{"compound": "Ga₂Al₂Sb₃P₇", "space_group": "Imm2, #44", "method": "DFT-PBEsol", "cell volume per atom [Å^3/atom]": 23.0}
{"compound": "cesium potassium zirconium fluoride CsKZrF₆", "space_group": "P312, #149", "system": "(101̄0)-plane biaxial strain: -3%", "method": "PET-MAD-S 1.6 (machine-learned potential)", "cell volume per atom [Å^3/atom]": 22.4}